First-principles data

1. Ru (space group P63/mmc), ordered alloy with Ga on 1 of 16 Ru sites, neutral Ru15Ga cell of symmetry P-6m2: RPBE average lattice constant a (per host unit cell) 2.739 Å, average c-axis length normalized to the host unit cell 4.324 Å